Computed values

Crystal & Symmetry & Case & Theory & Result \\
\hline
In2O7V2 & #12 & - & r2SCAN+U+rVV10 & four-phonon contribution to the total scattering rate of heat-carrying phonons at room temperature (BTE, r2SCAN+U) 7.7 %; MFP above which phonons contribute half of κL at room temperature from the Boltzmann transport equation with r²SCAN+U 28.7 nm; phonon thermal conductivity for a crystallite size of 50 nm normalised to bulk (vdW-corrected r2SCAN+U, T = 300 K) 63.0 % \\
delafossite CuGaO2 & R-3m & - & r2SCAN+U & four-phonon contribution to the total scattering rate of heat-carrying phonons at room temperature (BTE, r2SCAN+U) 13.9 % \\
antipovite (Cu5O10P2) & - & temperature: 300 & r2SCAN+U & four-phonon contribution to the total scattering rate of heat-carrying phonons at room temperature (BTE, r2SCAN+U) 25.0 %; MFP above which phonons contribute half of κL at room temperature from the Boltzmann transport equation with r²SCAN+U 4.7 nm \\
CoMoO6Te & #18 & - & r2SCAN+U+rVV10 & four-phonon contribution to the total scattering rate of heat-carrying phonons at room temperature (BTE, r2SCAN+U) 10.0 %; MFP above which phonons contribute half of κL at room temperature from the Boltzmann transport equation with r²SCAN+U 12.8 nm \\
Au2CaO4 & #88 & - & r2SCAN+U & four-phonon contribution to the total scattering rate of heat-carrying phonons at room temperature (BTE, r2SCAN+U) 4.0 % \\
CaMn2O6Sn & #4 & temperature: 300 & r2SCAN+U & four-phonon contribution to the total scattering rate of heat-carrying phonons at room temperature (BTE, r2SCAN+U) 14.0 %; MFP above which phonons contribute half of κL at room temperature from the Boltzmann transport equation with r²SCAN+U 48.2 nm \\
Al2VO5 & C2/c & temperature: 300 & r2SCAN+U & four-phonon contribution to the total scattering rate of heat-carrying phonons at room temperature (BTE, r2SCAN+U) 3.8 %; MFP above which phonons contribute half of κL at room temperature from the Boltzmann transport equation with r²SCAN+U 43.9 nm \\
Ca2O3V & #12 & temperature: 300, grain: 20 & r2SCAN+U & four-phonon contribution to the total scattering rate of heat-carrying phonons at room temperature (BTE, r2SCAN+U) 4.6 %; MFP above which phonons contribute half of κL at room temperature from the Boltzmann transport equation with r²SCAN+U 82.9 nm \\
CdCu2O4 & #88 & - & r2SCAN+U & four-phonon contribution to the total scattering rate of heat-carrying phonons at room temperature (BTE, r2SCAN+U) 6.0 % \\
O6ScV2 & #4 & temperature: 300, grain: 20 & r2SCAN+U & four-phonon contribution to the total scattering rate of heat-carrying phonons at room temperature (BTE, r2SCAN+U) 6.2 %; MFP above which phonons contribute half of κL at room temperature from the Boltzmann transport equation with r²SCAN+U 12.7 nm \\